DFT results

| formula | system | functional | remark | result |
|---|---|---|---|---|
| amorphous SiO₂ with 4.1 OH/nm² | reaction O-H* + (O)2MoCl3* → (O)3MoCl2* + HCl (later ligand exchange; following O-H* + MoCl5 → O-MoCl4* + HCl and then O-H* + O-MoCl4* → (O)2MoCl3* + HCl; the grafted Mo is bonded to two O of the surface), surface supercell of 1.45 nm² | transition-state theory on HSE06-D3(BJ)//r²SCAN+rVV10 with a ωB97M-V cluster correction | r2SCAN+rVV10 missed its lab check on barriers; one patch of a glass that a learned potential made; the products lie above the transition state | log10 of the rate constant in s⁻¹ at 100 °C -0.6; log10 of the rate constant in s⁻¹ at 200 °C 2.0; log10 of the rate constant in s⁻¹ at 300 °C 3.6; log10 of the rate constant in s⁻¹ at 400 °C 4.8 |
| Si(110) with H termination away from the reaction site | reaction SiH2Cl* + H* → SiH2* + HCl(g) (elimination from an adsorbed fragment; the group's Cl leaves with the other site's H, and its Si atom bonds to that site) at two bonded surface atoms (Si-SiH2Cl and Si-H), surface supercell of 1.25 nm² | transition-state theory on r²SCAN+rVV10 | not checked against measurements; a lower path may exist | log10 of the rate constant in s⁻¹ at 400 °C -7.2; log10 of the rate constant in s⁻¹ at 600 °C -2.4; log10 of the rate constant in s⁻¹ at 800 °C 0.5; log10 of the rate constant in s⁻¹ at 1000 °C 2.6 |